Computed values

HfO$_{2}$(-111) (monoclinic, chlorinated, terminal Cl 2.3/nm², bridging Cl 6.9/nm²), tetrakis(ethylmethylamido)hafnium adsorbed, 1.31 nm² cell
functional: r2SCAN+rVV10
remark: includes the strain of a crowded layer
change in the cell's dipole moment on adsorption (positive if its positive end points outward): 0.11 e Å
zero-point correction to the adsorption energy: 0.02 eV
harmonic entropy of adsorption (250 °C, 1 bar): -217 J/(mol K)